## V2Pd8Ga (C2/m)
r2SCAN meta-GGA results
mean Bader charge (V): 1.20 e
mean Bader charge (Pd): -0.38 e
mean Bader charge (Ga): 0.63 e

## tetragonal Y<sub>5</sub>CSe<sub>4</sub> (#87)
r2SCAN meta-GGA results
mean Bader charge (Y): 1.73 e
mean Bader charge (C): -2.42 e
mean Bader charge (Se): -1.56 e

## monoclinic FeN<sub>2</sub>Se<sub>2</sub> (#12)
r2SCAN+rVV10 results
mean Bader charge (Fe): 0.84 e
mean Bader charge (N): -0.01 e
mean Bader charge (Se): -0.41 e

## monoclinic SrCa<sub>3</sub>Pt (#8)
r2SCAN meta-GGA results
mean Bader charge (Sr): 0.86 e
mean Bader charge (Ca): 0.69 e
mean Bader charge (Pt): -2.92 e

## orthorhombic Zr<sub>2</sub>Pt<sub>3</sub>Ga<sub>5</sub> (#36)
r2SCAN meta-GGA results
mean Bader charge (Zr): 1.68 e
mean Bader charge (Pt): -1.68 e
mean Bader charge (Ga): 0.33 e

## Rb2KTl3Cl6 (C2/m)
r2SCAN+rVV10 results
mean Bader charge (Rb): 0.85 e
mean Bader charge (K): 0.85 e
mean Bader charge (Tl): 0.73 e
mean Bader charge (Cl): -0.79 e

## monoclinic C<sub>8</sub>H<sub>10</sub>K<sub>2</sub>O<sub>10</sub> (#14)
r2SCAN+rVV10 results
mean Bader charge (K): 0.89 e
mean Bader charge (H): 0.41 e
mean Bader charge (C): 0.85 e
mean Bader charge (O): -1.27 e

## rhombohedral Sc<sub>3</sub>ZrNi<sub>4</sub> (#166)
r2SCAN meta-GGA results
mean Bader charge (Sc): 1.49 e
mean Bader charge (Zr): 1.40 e
mean Bader charge (Ni): -1.47 e

## orthorhombic LaPdCu<sub>2</sub> (#63)
r2SCAN meta-GGA results
mean Bader charge (La): 1.50 e
mean Bader charge (Pd): -0.85 e
mean Bader charge (Cu): -0.33 e

## LaO (Fddd)
r2SCAN+rVV10 results
mean Bader charge (La): 1.42 e
mean Bader charge (O): -1.42 e

## tetragonal Y<sub>2</sub>Ir<sub>4</sub>InSi<sub>3</sub> (#115)
r2SCAN meta-GGA results
mean Bader charge (Y): 1.85 e
mean Bader charge (Ir): -1.77 e
mean Bader charge (In): 0.58 e
mean Bader charge (Si): 0.93 e

## monoclinic LaAg<sub>3</sub>F<sub>6</sub> (#14)
r2SCAN meta-GGA results
mean Bader charge (Ag): 0.74 e
mean Bader charge (La): 2.37 e
mean Bader charge (F): -0.77 e

## orthorhombic Y<sub>2</sub>Rh<sub>2</sub>ZnAl (#72)
r2SCAN meta-GGA results
mean Bader charge (Y): 1.62 e
mean Bader charge (Rh): -2.38 e
mean Bader charge (Zn): -0.04 e
mean Bader charge (Al): 1.56 e

## Mg2Zn2Al3 (C2/m)
r2SCAN meta-GGA results
mean Bader charge (Mg): 1.55 e
mean Bader charge (Zn): -1.69 e
mean Bader charge (Al): 0.09 e

## rhombohedral K<sub>4</sub>Ru(NO<sub>2</sub>)<sub>6</sub> (#148)
r2SCAN meta-GGA results
mean Bader charge (K): 0.90 e
mean Bader charge (Ru): 1.30 e
mean Bader charge (N): 0.42 e
mean Bader charge (O): -0.62 e

## triclinic Co<sub>2</sub>As<sub>2</sub>O<sub>7</sub> (#1)
r2SCAN+U results
mean Bader charge (Co): 1.49 e
mean Bader charge (As): 2.88 e
mean Bader charge (O): -1.25 e

## Na3Np2NbN6 (P-1)
r2SCAN meta-GGA results
mean Bader charge (Na): 0.85 e
mean Bader charge (Np): 2.21 e
mean Bader charge (Nb): 2.35 e
mean Bader charge (N): -1.55 e

## Ac2ZnPtO6 (P21/c)
r2SCAN meta-GGA results
mean Bader charge (Zn): 1.40 e
mean Bader charge (Pt): 1.50 e
mean Bader charge (Ac): 2.29 e
mean Bader charge (O): -1.25 e

## tetragonal Rh<sub>2</sub>MoGa (#123)
r2SCAN meta-GGA results
mean Bader charge (Rh): -0.68 e
mean Bader charge (Mo): 0.77 e
mean Bader charge (Ga): 0.58 e

## trigonal Ag<sub>6</sub>Zn<sub>3</sub>F<sub>14</sub> (#143)
r2SCAN meta-GGA results
mean Bader charge (Ag): 0.98 e
mean Bader charge (Zn): 1.47 e
mean Bader charge (F): -0.73 e

## monoclinic CaCu<sub>2</sub>GaF<sub>8</sub> (#12)
r2SCAN+U results
mean Bader charge (Ca): 1.70 e
mean Bader charge (Cu): 1.16 e
mean Bader charge (Ga): 2.20 e
mean Bader charge (F): -0.78 e

## trigonal SrRh<sub>2</sub>P<sub>2</sub> (#154)
r2SCAN meta-GGA results
mean Bader charge (Sr): 1.43 e
mean Bader charge (Rh): -0.31 e
mean Bader charge (P): -0.40 e

## orthorhombic NaV<sub>6</sub>O<sub>11</sub> (#36)
r2SCAN+U results
mean Bader charge (Na): 0.91 e
mean Bader charge (V): 2.08 e
mean Bader charge (O): -1.22 e

## monoclinic InV(PO<sub>4</sub>)<sub>2</sub> (#12)
r2SCAN+U results
mean Bader charge (In): 2.11 e
mean Bader charge (V): 2.05 e
mean Bader charge (P): 3.89 e
mean Bader charge (O): -1.49 e